Simulation summary

crystal; symmetry; functional; remark; result
Lu3ScH4O4Se4; #8; HSE06; -; "mean interatomic distance between lutetium and its 3 nearest neighbouring atoms 2.314 angstrom; mean interatomic distance between scandium and its 3 nearest neighbouring atoms 2.212 angstrom"
Sr2CN2F2; #164; SevenNet-l3i5+D3(BJ) (machine-learned potential); without LO-TO splitting; ω_max(Γ) 2146 cm-1
InGaSSe; #160; LDA; -; "calculated largest energy gap near the Fermi level 0.388 eV; calculated E_LUMO − E_HOMO 0.388 eV"
BaNi2Si; Pmmn; PBEsol; -; lowest optical-branch frequency at the BZ center (negative for an imaginary mode) 52.43 cm-1